Simulation summary

At the transition-state theory on rev-vdW-DF2//r2SCAN+rVV10 level, the reaction MoO2Br* + H2 → MoHOBr(OH)* on amorphous HfO<sub>2</sub> with an OH density of 6.7 per nm², holding the product of O-H* + MoO<sub>2</sub>Br<sub>2</sub> → O-MoO<sub>2</sub>Br* + HBr (supercell area 1.19 nm², p<sub>gas</sub> = 10 Pa) (remark: not checked against measurements; one patch of a glass that a learned potential made; with estimated vibrations) shows a log10 of the rate constant of the reaction from the adsorbed state in s⁻¹ (250 °C) of -3.5.